Calculated properties

## aniline adsorbed on Ru(0001), with a quarter layer of O in hcp hollows (2×2), associative (non-dissociative) adsorption at 0.99 nm⁻²
vdW-DF2 results
shortest bond from adsorbate N to surface Ru: 2.36 Å